LaY3O6 [Ia-3]
functional: DFT-r2SCAN
average partial charge on lanthanum by Bader partitioning: 2.10 e
average partial charge on yttrium by Bader partitioning: 2.21 e
average partial charge on oxygen by Bader partitioning: -1.45 e

Mg14NiAlO16 [Pmmm]
functional: r²SCAN+U
average partial charge on magnesium by Bader partitioning: 1.74 e
average partial charge on nickel by Bader partitioning: 0.63 e
average partial charge on aluminum by Bader partitioning: 2.57 e
average partial charge on oxygen by Bader partitioning: -1.73 e

Ca2La3Sb3O14 [R-3m]
functional: DFT-r2SCAN
average partial charge on calcium by Bader partitioning: 1.61 e
average partial charge on lanthanum by Bader partitioning: 2.18 e
average partial charge on antimony by Bader partitioning: 3.06 e
average partial charge on oxygen by Bader partitioning: -1.35 e

SrAl [P63/mmc]
functional: r²SCAN+rVV10
average partial charge on strontium by Bader partitioning: 0.92 e
average partial charge on aluminum by Bader partitioning: -0.92 e

CrPd12Ga3 [P4/mmm]
functional: DFT-r2SCAN
average partial charge on chromium by Bader partitioning: 1.05 e
average partial charge on palladium by Bader partitioning: -0.26 e
average partial charge on gallium by Bader partitioning: 0.69 e

Ni2In-type FeNiGe
functional: DFT-r2SCAN
average partial charge on iron by Bader partitioning: 0.44 e
average partial charge on nickel by Bader partitioning: -0.31 e
average partial charge on germanium by Bader partitioning: -0.13 e

MgZn17In [R3m]
functional: DFT-r2SCAN
average partial charge on magnesium by Bader partitioning: 1.61 e
average partial charge on zinc by Bader partitioning: -0.11 e
average partial charge on indium by Bader partitioning: 0.21 e

Lu2Fe2O7 [Fd-3m]
functional: r²SCAN+U
average partial charge on lutetium by Bader partitioning: 2.24 e
average partial charge on iron by Bader partitioning: 2.00 e
average partial charge on oxygen by Bader partitioning: -1.21 e

UBN [Cmcm]
functional: DFT-r2SCAN
average partial charge on uranium by Bader partitioning: 1.81 e
average partial charge on boron by Bader partitioning: 0.14 e
average partial charge on nitrogen by Bader partitioning: -1.95 e

Li2IrPtCd2In2 [P-4m2]
functional: DFT-r2SCAN
average partial charge on lithium by Bader partitioning: 0.86 e
average partial charge on iridium by Bader partitioning: -1.38 e
average partial charge on platinum by Bader partitioning: -1.33 e
average partial charge on cadmium by Bader partitioning: 0.16 e
average partial charge on indium by Bader partitioning: 0.34 e

SrAu2In [P63/mmc]
functional: DFT-r2SCAN
average partial charge on strontium by Bader partitioning: 1.44 e
average partial charge on gold by Bader partitioning: -0.94 e
average partial charge on indium by Bader partitioning: 0.43 e

RuOBrCl [Imm2]
functional: r²SCAN+rVV10
average partial charge on ruthenium by Bader partitioning: 1.51 e
average partial charge on oxygen by Bader partitioning: -0.85 e
average partial charge on bromine by Bader partitioning: -0.24 e
average partial charge on chlorine by Bader partitioning: -0.42 e

Ag13Sb2 [P-1]
functional: DFT-r2SCAN
average partial charge on silver by Bader partitioning: 0.00 e
average partial charge on antimony by Bader partitioning: 0.00 e

HfTaB4 [Immm]
functional: DFT-r2SCAN
average partial charge on hafnium by Bader partitioning: 1.70 e
average partial charge on tantalum by Bader partitioning: 1.48 e
average partial charge on boron by Bader partitioning: -0.80 e

Ag2ZnSiTe4 [I-4]
functional: r²SCAN+rVV10
average partial charge on silver by Bader partitioning: 0.15 e
average partial charge on zinc by Bader partitioning: 0.58 e
average partial charge on silicon by Bader partitioning: 0.90 e
average partial charge on tellurium by Bader partitioning: -0.44 e

Zr2Co3Ga4 [Fmmm]
functional: DFT-r2SCAN
average partial charge on zirconium by Bader partitioning: 1.46 e
average partial charge on cobalt by Bader partitioning: -0.59 e
average partial charge on gallium by Bader partitioning: -0.29 e